At the r2SCAN+rVV10 level, the removal of one surface atom as CuCl(g) on Cl-covered Cu(111) at a coverage of 4.6 Cl atoms/nm², starting from the clean surface (0.66 nm² cell) (remark: not checked against measurements; an upper bound) shows a ΔE_rem (minimum over sites found, any ligands supplied by the surface) of 4.59 eV.
According to RPBE//r2SCAN+rVV10, the removal of one surface atom as PH3(g) on InP(110) + 4.1 H/nm² (adsorbed on the bare surface) (1.47 nm² cell) (remark: not checked against measurements; an upper bound) has a ΔE_rem (minimum over sites found, any ligands supplied by the surface) of 0.42 eV.
According to RPBE//r2SCAN+rVV10, the removal of one surface atom as AlO(g) on O-covered Al(111) at a coverage of 21.8 O atoms/nm², starting from the clean surface (0.83 nm² cell) (remark: not checked against measurements; a rebuilt layer, which a real surface needn't reach; an upper bound) has a ΔE_rem (minimum over sites found, any ligands supplied by the surface) of 6.41 eV.
According to r2SCAN+rVV10, the removal of one surface atom as H2O(g) on surface formed by adsorbing HCl on bare rutile SnO2(110) at an areal density of 7.0 nm⁻² (1.29 nm² cell) (remark: not checked against measurements; a rebuilt layer, which a real surface needn't reach; an upper bound; sensitive to the slab's thickness) has a ΔE_rem (minimum over sites found, any ligands supplied by the surface) of 0.73 eV.
According to RPBE//r2SCAN+rVV10, the removal of one surface atom as NO(g) on TiN(100) + 16.8 O/nm² (adsorbed on the bare surface) (0.71 nm² cell) (remark: not checked against measurements; a rebuilt layer, which a real surface needn't reach; an upper bound; the slab may be too thin) has a ΔE_rem (minimum over sites found, any ligands supplied by the surface) of 5.05 eV.
At the HSE06//r2SCAN+rVV10 level, the removal of one surface atom as CH4(g) on H/diamond(100), coverage 19.8 H nm⁻², adsorbed on the clean 2×1 reconstruction with symmetric dimers (1.01 nm² cell) (remark: not checked against measurements; a rebuilt layer, which a real surface needn't reach; an upper bound; r2SCAN+rVV10's magnetism here may be an artefact) shows a ΔE_rem (minimum over sites found, any ligands supplied by the surface) of 0.77 eV.
According to RPBE//r2SCAN+rVV10, the removal of one surface atom as WCl(g) on Cl-covered W(110) at a coverage of 10.6 Cl atoms/nm², starting from the clean surface (0.85 nm² cell) (remark: not checked against measurements; an upper bound) has a ΔE_rem (minimum over sites found, any ligands supplied by the surface) of 6.86 eV.
According to HSE06//r2SCAN+rVV10, the removal of one surface atom as GaBr3(g) on bromine-modified amorphous InGaZnO4 (bare starting surface, 6.0 substitutions/nm², each replacing one O with 2 Br) (1.16 nm² cell) (remark: not checked against measurements; a rebuilt layer, which a real surface needn't reach; an upper bound; one patch of a glass that a learned potential made) has a ΔE_rem (minimum over sites found, any ligands supplied by the surface) of 2.11 eV.